Simulation summary

Li1 Mg1 Pd1 Sb1 [F-43m] / DFT-PBEsol / B_0: 81 GPa
Mo2IrCu [Pmm2] / PET-OMat-S (machine-learned potential) / B_0: 240 GPa
FeSi-type ruthenium monosilicide / PET-OMAD-S (machine-learned potential) / B_0: 203 GPa
Mg4 Si1 Sn1 [P4/mmm] / DFT-PBE / B_0: 47 GPa
Au1 In1 Pd2 Sn1 [P3m1] / PET-MAD-S 1.6 (machine-learned potential) / B_0: 107 GPa
Al2 N3 Sc1 [I-4m2] / PET-OMAD-S (machine-learned potential) / B_0: 175 GPa
Li8 O3 Se1 [Pm-3m] / DFT-PBEsol / B_0: 62 GPa
H8 Nb1 Ti3 [Pm-3m] / DFT-PBEsol / B_0: 160 GPa
antifluorite Li2Se [Fm-3m], +1.5% biaxial strain in the (001) plane / DFT-PBEsol / B_0: 32 GPa
wurtzite gallium nitride, ε_biax = +1.6% in the (11-20) plane / DFT-PBEsol / B_0: 172 GPa [lab value: unstrained GaN (hexagonal, P63mc): bulk modulus 194 GPa (Voigt average of measured single-crystal stiffnesses)]
NaI (sodium iodide) [Fm-3m] / DFT-PBEsol / B_0: 17 GPa [lab value: bulk modulus 15 GPa (cubic, polycrystal, 293 K)]
C4 Si3 Ti1 [P-4m2], ε_biax = -1% in the (001) plane / DFT-PBEsol / B_0: 215 GPa
C1 Mo1 Si1 W1 [Pmm2] / DFT-PBEsol / B_0: 264 GPa
V3 W1 [Fm-3m] / PET-OMAD-S (machine-learned potential) / B_0: 196 GPa
Zn4TeO3 [P-43m] / PET-OMAD-S (machine-learned potential) / B_0: 103 GPa
ZnSiN₂ (zinc silicon nitride) [P3m1], ε_biax = +1% in the (0001) plane / DFT-PBEsol / B_0: 175 GPa